theta-aluminium oxide in C2/m, Mg-for-Al substitution next to a Hf-for-Al substitution, charge +1, spin 1/2, on the Al site with 6 O at a mean 1.93 Å and the Al site with 6 O at a mean 1.93 Å, about C1 symmetry, nucleus: Mg with 6 O at 1.97 to 2.09 Å, part of the defect, 2.08 Å from the atom with the most spin
functional: HSE06
remark: HSE06, which gave the structure, may spread the hole too far; the isotropic part lacks core polarization
smallest-magnitude principal value of the ²⁵Mg hyperfine tensor: 1.44 MHz
principal value of A(²⁵Mg) with the second-largest magnitude: 2.23 MHz
²⁵Mg HFC principal component A_ii (largest in magnitude): 2.23 MHz